First-principles data

We ran r2SCAN+rVV10 on a neutral Cd-site vacancy (V_Cd) in Cd2Si2As3P in C2 (μ_Cd at the Cd-rich limit) and found that its formation energy is 2.42 eV.
When a neutral O-site vacancy (V_O) in quartz (SiO2) in P3_221 (μ_O at the O-rich limit) is calculated with r2SCAN meta-GGA, the formation energy is 5.70 eV.